Computed values

Q: What does DFT (r2SCAN) give for Fe_Hf in ordered Hf₀.₅Zr₀.₅O₂ [Pc, monoclinic] (net spin moment: 4 μB for charge +2, 5 μB for charge +1, metastable defect configuration for charge +2) (remark: the same atoms are lower as another defect; may be a broken-symmetry spin state; the spin is unsure; a lower electronic state was found; the carrier changes its orbital on the way; the host also self-traps holes; such barriers missed their lab check, and real ones can be far lower)?
A: The classical capture barrier from the configuration-coordinate curves (hole capture at charge +1) is 0.10 eV.

Q: What does hybrid DFT (HSE06) give for Sn on Hf's site next to Ta on Hf's site in monoclinic HfO2 [P21/c] (net spin 1 μB at charge -2 and 2 μB at charge -3) (remark: the pair isn't bound at some charges; such barriers missed their lab check, and real ones can be far lower)?
A: The classical capture barrier from the configuration-coordinate curves (electron capture at charge -2) is 0.13 eV and the Marcus capture barrier (electron capture at charge -2) is 0.13 eV.

Task: estimate the DD-r2SCAN result for Mo_Ti in antiferrodistortive SrTiO₃ (total magnetization (μB): 0 for q = +2, 1 for q = +1) (remark: the carrier changes its orbital on the way; depends on the cell's size; may include a distortion of the host itself; from an extrapolated curve; such barriers missed their lab check, and real ones can be far lower).
Answer: classical capture barrier from the configuration-coordinate curves (electron capture at charge +2) 0.00 eV

Q: What does hybrid DFT (HSE06) give for a nearest-neighbor Mo_In–V_In pair in c-In₂O₃ (on In bonded to 6 O at 2.19 Å on average and In bonded to 6 O at 2.19 Å on average, magnetization 0 μB per cell at charge +2 and 1 μB per cell at charge +1, not the lowest-energy form at charge +1) (remark: one charge is never the lowest (negative U); the host also self-traps holes; such barriers missed their lab check, and real ones can be far lower)?
A: The classical capture barrier from the configuration-coordinate curves (hole capture at charge +1) is 0.37 eV.